Calculated properties

Task: estimate the MACE-MPA-0 (machine-learned potential) result for Fe2Pd8Al (C2/m, no. 12).
Answer: lowest zone-centre optic mode frequency (negative when imaginary) 67.58 cm-1